PET-MAD-S 1.6 (machine-learned potential) predicts that ScAg2Ga2 (space group I4/mmm) (on the lattice of YAg2Ga2) (remark: without LO-TO splitting) has a highest-frequency Γ mode without LO–TO splitting of 271 cm^-1.